Compound & Symmetry & System & Theory & γ$_{surf}$ [J/m²] \\
\hline
thortveitite-type Ca2As2O7 & C2/m & (111) surface & r2SCAN & 0.82 \\